First-principles data

β-Ga2O3 [C2/m], Mn on Ga's site, in its lowest form at each charge | DD-r2SCAN (remark: the supercell may bias an open shell's anisotropy; not checked against measurements) | slope of the defect formation energy versus biaxial strain in the (001) plane (tensile positive) for charge state 0: -24 meV/% | ∂E_form/∂ε for [100] uniaxial loading with free lateral relaxation, tensile strain positive, charge 0: 20 meV/%
the gas-phase reaction cyclo[C(CCH)CHCHCHCHCH] → cyclo[C(CCH)CHCHCCHCH] + H | a collision-limit estimate on ωB97M(2)//PBE0-D3(BJ) with Lindemann falloff (remark: not checked against measurements) | log k upper limit (base 10, k in s⁻¹) at 300 °C and 100 Pa N2: -26.5